Calculated properties

Q: What does r2SCAN+rVV10 give for K2PdF4 [C2/m]?
A: The magnetic moment is 0.00 μB/atom.